As measured, Cu (Fm-3m) at ambient pressure has a plasma energy of 8.4 eV (300 K, infrared Drude fit). DFT-PBEsol gives Cu (Fm-3m) (at 3 GPa) a density of states N(E) averaged over approximately E<sub>F</sub> ± 0.2 eV of 0.296 states/eV per atom, an avg. Fermi velocity v<sub>F</sub> of 10.90 10⁵ m/s, a polarization-averaged intraband plasma energy of 9.140 eV and an orientationally averaged ρλ figure of merit of 6.452 10⁻¹⁶ Ω m².
DFT-PBE predicts that TaWMoP<sub>3</sub> (P3m1) has a density of states N(E) averaged over approximately E<sub>F</sub> ± 0.2 eV of 0.452 states/eV per atom.
DFT-PBEsol gives WMo (P21/m) (on the lattice of TiMo) a density of states N(E) averaged over approximately E<sub>F</sub> ± 0.2 eV of 0.531 states/eV per atom, an avg. Fermi velocity v<sub>F</sub> of 7.266 10⁵ m/s, a polarization-averaged intraband plasma energy of 7.992 eV and an orientationally averaged ρλ figure of merit of 7.131 10⁻¹⁶ Ω m².
DFT-PBEsol predicts that AlB2-type ScB2 (P6/mmm) (at 1.5 GPa) has a density of states N(E) averaged over approximately E<sub>F</sub> ± 0.2 eV of 0.305 states/eV per atom, an avg. Fermi velocity v<sub>F</sub> of 6.085 10⁵ m/s, a polarization-averaged intraband plasma energy of 5.692 eV, an intraband plasma frequency ω<sub>p</sub> (E ∥ ab) of 5.824 eV, an ω<sub>p</sub> ∥ c of 5.417 eV and an orientationally averaged ρλ figure of merit of 9.615 10⁻¹⁶ Ω m².
DFT (r2SCAN) predicts that B2 NiAl (Pm-3m) has a density of states N(E) averaged over approximately E<sub>F</sub> ± 0.2 eV of 0.400 states/eV per atom and an avg. Fermi velocity v<sub>F</sub> of 7.553 10⁵ m/s.
WC predicts that TaRhCoAl (P4mm) has a density of states N(E) averaged over approximately E<sub>F</sub> ± 0.2 eV of 0.634 states/eV per atom and an avg. Fermi velocity v<sub>F</sub> of 4.264 10⁵ m/s.
DFT-PBEsol predicts that Nb2B (P-3m1) (on the lattice of Nb2C) has a density of states N(E) averaged over approximately E<sub>F</sub> ± 0.2 eV of 0.614 states/eV per atom, an avg. Fermi velocity v<sub>F</sub> of 4.164 10⁵ m/s, a polarization-averaged intraband plasma energy of 4.857 eV, an intraband plasma frequency ω<sub>p</sub> (E ∥ ab) of 5.338 eV, an ω<sub>p</sub> ∥ c of 3.711 eV and an orientationally averaged ρλ figure of merit of 9.767 10⁻¹⁶ Ω m².
DFT-PBE gives Zr<sub>2</sub>AlN (P6<sub>3</sub>/mmc) a density of states N(E) averaged over approximately E<sub>F</sub> ± 0.2 eV of 0.374 states/eV per atom.